formula & symmetry & case & theory & remark & result \\
\hline
Pd4AuIn & C2/m & at 3 GPa & r2SCAN+SOC & - & N(E) within ~0.2 eV of E$_F$ 0.410 states/eV per atom \\
anosovite-type tritantalum pentanitride & - & +1.5% (010) biaxial strain & r2SCAN & - & maximum first-shell bond length around nitrogen 2.260 Å; strain perpendicular to the (010) plane -1.214 % \\
N3 Nb2 Ta1 & P4/mmm, #123 & - & WC & - & N(E) within ~0.2 eV of E$_F$ 0.779 states/eV per atom \\
La1 Na1 O4 V1 & P4/nmm, #129 & -1.5% [001] uniaxial strain & HSE12 & not the ground state & net spin moment 0.1 μ_B/atom \\
Al1 Hf4 N4 & I4/m, #87 & - & r2SCAN & - & volume 12 A^3/atom \\
Al2 Bi1 La1 O6 & Imm2, #44 & - & r2SCAN & - & hole effective mass m$_h$* harmonically averaged over directions 1.427 m₀ \\
Ge1 In1 Ir2 & P4/mmm, #123 & - & MACE-MPA-0 (machine-learned potential) & - & C$_{44}$ 29.13 GPa; ν$_{VRH}$ 0.389; longitudinal acoustic velocity (polycrystalline average) 4.348 km/s; aggregate shear-wave velocity V$_S$ 1.853 km/s; Debye characteristic temperature from elastic data 248.5 K \\
Mo1 Nb1 Si4 & C2/m, #12 & pressurized to 4.5 GPa & HSE06 & - & N(E) within ~0.2 eV of E$_F$ 0.222 states/eV per atom \\
P1 Ru1 Se1 & P2$_1$/c, #14 & +0.75% (001) biaxial strain & PET-OMat-S (machine-learned potential) & without LO-TO splitting & highest optical phonon frequency at Γ 366 cm-1 \\
Ba2 F2 Fe2 O1 Se2 & I4/mmm, #139 & - & LDA & - & formation energy -2.2 eV atom⁻¹ \\
Ag5Al & P4/mmm & - & v2-sregTM & - & N(E) within ~0.2 eV of E$_F$ 0.286 states/eV per atom \\
Cs1 F6 Ge2 Rb1 & Pm, #6 & - & PBEsol & without LO-TO splitting & highest optical phonon frequency at Γ 540 cm-1 \\
Co1 In1 Ir1 Lu1 & F-43m, #216 & - & PBEsol & - & lowest zone-centre optic mode frequency (negative when imaginary) 146.8 cm-1 \\
Cu2 Ni3 Ti1 & P4/mmm, #123 & - & r2SCAN+SOC & - & N(E) within ~0.2 eV of E$_F$ 0.483 states/eV per atom \\
Ag1 Al1 Hf1 Pd1 & F-43m, #216 & - & PBEsol & - & formation energy -0.5 eV atom⁻¹ \\
GaAlNAs & R3m & +3.6% shear strain between [0001] and [11-20] & PBEsol & - & N(E) within ~0.2 eV of E$_F$ 0.161 states/eV per atom; avg. Fermi velocity v$_F$ 5.205 10⁵ m/s; Drude plasma energy ħω_p averaged over directions 2.962 eV; ρ$_{0λ}$ averaged over transport directions 32.53 10⁻¹⁶ Ω m²; strain-induced change in total energy 2.389 meV per atom; shear stress τ 1.333 GPa \\
Al2 Ga1 N3 & Imm2, #44 & - & r2SCAN & - & low-frequency dielectric constant 9 \\
Rb2Na2HgP2 & R-3m & - & PET-MAD-S 1.6+D3(BJ) (machine-learned potential) & - & C$_{44}$ 2.07 GPa; ν$_{VRH}$ 0.373; longitudinal acoustic velocity (polycrystalline average) 2.751 km/s; aggregate shear-wave velocity V$_S$ 1.238 km/s; Debye characteristic temperature from elastic data 130.6 K \\
As1 Nb1 P1 Ta1 & Pmm2, #25 & -1% (001) biaxial strain & r2SCAN & - & volume 16 A^3/atom \\
In1 Pd3 & Pm-3m, #221 & -1% [001] uniaxial strain & HSE06 & - & N(E) within ~0.2 eV of E$_F$ 0.478 states/eV per atom; avg. Fermi velocity v$_F$ 5.351 10⁵ m/s; strain-induced change in total energy 0.103 meV per atom; longitudinal stress in uniaxial tension (+) or compression (−) -0.298 GPa \\
β-Nb2C & P-31m & - & mBEEF & - & N(E) within ~0.4 eV of E$_F$ 0.451 states/eV per atom \\
Ga4 N1 P2 Sb1 & R3m, #160 & - & r2SCAN & - & volume 20 A^3/atom \\
Li1 Na1 S1 & P4/nmm, #129 & - & PET-OMAD-S (machine-learned potential) & - & volume 17 A^3/atom \\
Hf2 S1 Se5 Ti1 & Cm, #8 & pressurized to 1.5 GPa & r2SCAN+D3(BJ) & - & a 13.45 Å; cell parameter along the b axis 3.643 Å; c-axis length 8.664 Å; D$_{calc}$ 6.750 g cm⁻³; mean distance to the closest neighbouring atom 2.559 Å; minimum distance from Se to its nearest neighbors 2.547 Å \\